Q: What does HSE06-D3(BJ)//r2SCAN+rVV10 give for the reaction Si-H* + Al(OMe)3 → Si-Al(OMe)2* + MeOH (ligand exchange on a hydrogen-ended surface) on H:Si(100)-2×1 with both atoms of every dimer singly terminated (1.18 nm² cell) (remark: its k-points omit Γ, so the gap may be too wide)?
A: The energy of the slab's lowest unoccupied state relative to the vacuum level after reaction and removal of any gas-phase product is -3.25 eV.

Q: What does HSE06-D3(BJ)//r2SCAN+rVV10 give for the etch step (*Ge)(*GeH)2Ge• + CH3F(g) → (*Ge)(*GeH)2GeF + CH3(g) (the dangling bond taking F from CH3F) on H-covered Ge(110) with one adatom bound to each topmost Ge (1.36 nm² cell) (remark: its k-points omit Γ, so the gap may be too wide)?
A: The slab LUMO energy vs. vacuum after reaction, with any gas-phase product removed is -2.88 eV.